Simulation summary

Formula & Space group & Case & Method & Average nearest-neighbour interatomic distance [Å] & Slab thickness d between the centres of the outermost atoms [Å] & Smallest interatomic separation [Å] \\
\hline
(11$\bar{2}$0)-oriented hcp Au surface & P6$_{3}$/mmc & 8.6 Å film & r2SCAN & 2.773 & 6.984 & 2.741 \\
(0 0 1)-oriented orthorhombic Cu1 K1 S1 surface & Pnma & 15.5 Å film & HSE06 & 2.466 & 14.55 & 2.126 \\
La6In2Al & P-62m & (10-10) surface, 7.3 Å film & r2SCAN & 3.228 & 5.452 & 3.172 \\
(0 0 1)-oriented tetragonal Ag1 Cu1 surface & P4/nmm & 14.0 Å film & r2SCAN & 2.620 & 11.87 & 2.462 \\
(1 0 0)-oriented tetragonal Rh2 Sc1 Si1 surface & I4/mmm & 6.2 Å film & r2SCAN & 2.544 & 4.548 & 2.489 \\
Y3Ir2NiAl3 & P-62m & (10-10) surface, 6.0 Å film & r2SCAN & 2.646 & 4.757 & 2.537 \\
(0 1 0)-oriented monoclinic Ca5 La1 N4 surface & C2/m & 7.2 Å film & r2SCAN & 2.312 & 5.711 & 2.160 \\
(0 1 0)-oriented monoclinic In2 Mg1 surface & Cm & 5.0 Å film & r2SCAN & 3.035 & 3.479 & 3.014 \\